We ran r2SCAN+rVV10 on TiAuP (space group Pm) and found that its net spin moment is 0.0 μB per atom. When PdSnF6 (space group R-3) is calculated with r2SCAN, the cell volume per atom is 14 Å³ per atom. When Zr2B2N (space group R-3m) is calculated with r2SCAN, the net spin moment is 0.0 μB per atom. When Mn2FeCo (space group P4/nmm) is calculated with r2SCAN, the net spin moment is 0.0 μB per atom.